When Zr3SiSe (space group Cmcm, No. 63) ((001) biaxial strain, ε = +1.6%) is calculated with DFT (r2SCAN), the lowest optical phonon at the zone centre (negative if imaginary) is 75.21 cm⁻¹.
When ordered Cd0.25Hg0.25Zn0.5Se (space group P3m1, No. 156) (+6.75% shear deformation between [11-20] and [1-100]) is calculated with Stillinger-Weber (force field), the lowest optical phonon at the zone centre (negative if imaginary) is 40.35 cm⁻¹.
When CaMg3Ta2N6 (space group P1, No. 1) (in the unit cell of CaMg3As2N6) is calculated with DFT (r2SCAN), the lowest optical phonon at the zone centre (negative if imaginary) is 138.2 cm⁻¹, the mean electronic relative permittivity is 5.026 and the long-wavelength refractive index (mean over directions) is 2.242.
When NbRuMo4 (space group Cmm2, No. 35) is calculated with DFT-PBEsol, the lowest optical phonon at the zone centre (negative if imaginary) is -99.59 cm⁻¹.
When CaNi2Cd (space group R-3m, No. 166) (in the unit cell of BaNi2Cd) is calculated with hybrid DFT (HSE06), the lowest optical phonon at the zone centre (negative if imaginary) is 70.04 cm⁻¹.
We ran PET-OMat-S+D3(BJ) (machine-learned potential) on arsenic triselenide (As2Se3) (space group C2/m, No. 12) (+1.5% strain applied along the [100] axis) and found that its lowest optical phonon at the zone centre (negative if imaginary) is 54.56 cm⁻¹.
When Rh2ZnAl (space group Fm-3m, No. 225) (+1% strain applied along the [001] axis) is calculated with DFT (LDA), the lowest optical phonon at the zone centre (negative if imaginary) is 199.5 cm⁻¹.
We ran HSE06+D3(BJ) on 1T-vanadium disulfide (uniaxial strain ∥ [11-20]: +2.4%, transverse dimensions constant) and found that its lowest optical phonon at the zone centre (negative if imaginary) is 192.2 cm⁻¹.
When Rb2N3I (space group P4/mbm, No. 127) is calculated with DFT (r2SCAN), the lowest optical phonon at the zone centre (negative if imaginary) is 48.65 cm⁻¹.
We ran DFT-PBEsol on Ca4Bi6O13 (space group Amm2, No. 38) (P = 20 GPa) and found that its lowest optical phonon at the zone centre (negative if imaginary) is 57.48 cm⁻¹.
We ran DFT-PBEsol on ordered Mg0.2Hg0.6Zn0.2Te (space group R3m, No. 160) (-2.4% strain applied along the [11-20] axis) and found that its lowest optical phonon at the zone centre (negative if imaginary) is 16.42 cm⁻¹.
When MgLaAg2Al (space group I-4m2, No. 119) (in the unit cell of MgLaCu2Al) is calculated with DFT (r2SCAN), the lowest optical phonon at the zone centre (negative if imaginary) is 90.79 cm⁻¹.